Computed values

Within rev-vdW-DF2, CH₃NC(CH₃)NCH₂ on Al/Ru-terminated RuAl(110) (remark: this method missed its lab check on binding energies) is found to have a free energy of adsorption with harmonic vibrational contributions at 200 °C and 10 Pa of -1.68 eV, a free energy of adsorption with harmonic vibrational contributions at 300 °C and 10 Pa of -1.38 eV and a free energy of adsorption with harmonic vibrational contributions at 400 °C and 10 Pa of -1.08 eV.
Al(acac)I2 adsorbed on Al-terminated NiAl(100) (acac: acetylacetonate) was studied in optB88-vdW//rev-vdW-DF2 (remark: the same calculation in rev-vdW-DF2 missed its lab check on binding energies), where its free energy of adsorption with harmonic vibrational contributions at 200 °C and 10 Pa equals -2.38 eV, its free energy of adsorption with harmonic vibrational contributions at 300 °C and 10 Pa equals -2.06 eV and its free energy of adsorption with harmonic vibrational contributions at 400 °C and 10 Pa equals -1.75 eV.